At the DFT (LDA) level, GeBi<sub>2</sub>Se<sub>2</sub>Te<sub>2</sub> [R3m] shows an E<sub>f</sub> of -0.19 eV per atom. According to DFT-PBEsol, zirconium germanate [P-4m2] has an E<sub>f</sub> of -2.42 eV per atom.